Calculations on a-In0.39Sn0.39Ga0.22O1.7 with r2SCAN+rVV10 (remark: a learned potential made the glass) yield a harmonic phonon specific heat at 500 K of 0.452 J/(g K) and a harmonic phonon specific heat at 600 K of 0.466 J/(g K).

With r2SCAN+rVV10, we obtain for a-Sn0.39In0.22Zn0.22Al0.17O1.585 (remark: a learned potential made the glass) an ε∞ of 4.03 and an εs of 13.8.

Calculations on a-Al0.5Si0.2Hf0.18La0.12O1.69 with r2SCAN+rVV10 (remark: a learned potential made the glass) yield an average Z*(Al) of 2.84 e, an average Z*(Hf) of 4.60 e, an average Z*(La) of 4.04 e, an average Z*(O) of -2.01 e and an average Z*(Si) of 3.30 e.

Calculations on a-Sb0.57Te0.13Se0.3 with r2SCAN with HSE06's shift (remark: a learned potential made the glass; this method failed a lab check: Tauc gap, between like materials) yield a calculated band gap energy by the Tauc method of 0.476 eV.